| compound | space group | case | method | remark | result |
|---|---|---|---|---|---|
| IGZO | P2/m, monoclinic | Li_Zn–N_O complex, cations ordered, energetically most favourable configuration at each charge | HSE06 | not checked against measurements | relaxation volume (charge +3, Fermi level at the valence band top) 14.1 Å³; relaxation volume (charge +3, Fermi level at the conduction band bottom) 25.2 Å³ |
| tetragonal germanium dioxide | - | As_Ge, most stable geometry for each charge state | HSE06 | not checked against measurements | relaxation volume (charge -1, Fermi level at the valence band top) 11.0 Å³; relaxation volume (charge -1, Fermi level at the conduction band bottom) 2.5 Å³; slope of the formation energy with tensile biaxial strain in the (001) plane (charge -1, Fermi level at the valence band top) -175 meV/%; slope of the formation energy with tensile strain under uniaxial stress along [100] (charge -1, Fermi level at the valence band top) -48 meV/% |
| carbon | Fd-3m, cubic | Na_C, most stable geometry for each charge state | DD-r²SCAN | the spin is unsure | relaxation volume (charge -1, Fermi level at the valence band top) 10.5 Å³; relaxation volume (charge -1, Fermi level at the conduction band bottom) 9.7 Å³; slope of the formation energy with tensile biaxial strain in the (001) plane (charge -1, Fermi level at the valence band top, minimum over orientations) -584 meV/%; slope of the formation energy with tensile biaxial strain in the (001) plane (charge -1, Fermi level at the valence band top, maximum over orientations) -533 meV/%; slope of the formation energy with tensile strain under uniaxial stress along [110] (charge -1, Fermi level at the valence band top, minimum over orientations) -300 meV/%; slope of the formation energy with tensile strain under uniaxial stress along [110] (charge -1, Fermi level at the valence band top, maximum over orientations) -264 meV/% |
| bixbyite In2O3 | Ia-3 | interstitial F, in its lowest form at each charge | HSEsol | the same atoms are lower as another defect; not checked against measurements | relaxation volume (charge +1, Fermi level at the valence band top) 8.6 Å³; relaxation volume (charge +1, Fermi level at the conduction band bottom) 14.2 Å³ |